Computed values

rev-vdW-DF2//r2SCAN+rVV10 run on clean (100)-oriented TiN surface, reaction InMe3 → C3H8In* + H* (by C-H scission, on the surface's metal atoms; InMe3 = trimethylindium) at a full inhibitor layer of butanethiol (bound by BuSH → C4H9S* + ½ H2; 5.6 per nm²), less one molecule per cell,, A = 1.78 nm² per cell (remark: not checked against measurements; from a constrained structure, not a true saddle; its electronic state is in doubt; the reference layer relaxed to a lower form) finished: activation barrier from the adsorbed state = 2.77 eV
ωB97M-V//r2SCAN+rVV10 run on a-HfO₂ (F coverage: 6.7 nm⁻²), reaction Hf(NMe2)4 → Hf(NMe2)3* + NMe2* (Hf(NMe2)4 = tetrakis(dimethylamido)hafnium), A = 1.19 nm² per cell (remark: r2SCAN+rVV10 missed its lab check on barriers; a lower path may exist; one patch of a glass that a learned potential made; the saddle may be that of another motion; the slab has a lower form) finished: activation barrier from the adsorbed state = 1.50 eV, apparent barrier (transition state vs. separated reactants) = -1.54 eV